Computed values

* UPb<sub>2</sub> intermetallic (Cmmm): PBEsol volume 26.3 Å³/atom